First-principles data

crystal & symmetry & case & method & remark & defect formation energy [eV] \\
\hline
Rb2MgFeH6 & P-3m1 & neutral Fe interstitial, 60-atom cell, from the pure elements & r2SCAN+rVV10 & doubtful: it includes the strain energy of another functional's geometry & 3.66 \\
LaPtAs & P63/mmc & neutral Pt-on-As antisite, 36-atom cell, from the pure elements & PBEsol & - & 1.33 \\
SrCaGa4O8 & Imm2 & neutral F interstitial, 28-atom cell, from the pure elements & SevenNet-l3i5+D3(BJ) (machine-learned potential) & - & -1.43 \\
TaSn$_{2}$Se$_{6}$ & - & neutral Se on the Sn site (SeSn) in a sheet, vs. pure elements, 27 atoms/cell & vdW-DF3-opt2 & doubtful: it includes the strain energy of another functional's geometry & 1.53 \\